Simulation summary

## tetragonal CsAlTa8SiTe8 (space group P4, no. 75)
r2SCAN+rVV10 results
ρ_calc: 8.58 g cm⁻³
E_hull (compound itself excluded from the hull): -33 meV per atom
cohesive energy per atom: 5.66 eV atom⁻¹
density of states at the Fermi level: 0.07 per eV per atom